{"compound": "Hf3ZrN (10-1)", "space_group": "#10", "method": "r2SCAN+rVV10", "surface energy [J/m2]": 2.15}
{"compound": "HfNi4As2 (211)", "space_group": "#136", "system": "spin-paired calculation", "method": "DFT-r2SCAN", "surface energy [J/m2]": 1.46}